Simulation summary

At the HSE level, rhombohedral Ga3Al4N7 (No. 160) shows a computed bandgap energy of 3.96 eV.
At the AM05 level, WCu4 (R-3m) shows a computed bandgap energy of 0.00 eV.
According to HISS, monoclinic BaPbHf2O6 (No. 8) has a computed bandgap energy of 4.59 eV.
According to HSEsol, tetragonal VRh2Pt (No. 123) has a computed bandgap energy of 0.00 eV.
At the HLE16 level, tetragonal Cs2TlCl5 (No. 107) shows a computed bandgap energy of 2.62 eV.
According to HSE, monoclinic HfTiGeSi3 (No. 5) has a computed bandgap energy of 0.00 eV.
According to DD-r2SCANH, AlAs (P42/mnm) has a computed bandgap energy of 2.29 eV. Experiment gives AlAs (F-43m) a band gap of 2.16 eV (approximate).
According to HSE, SrPb4SeS4 (Imm2) has a computed bandgap energy of 1.46 eV.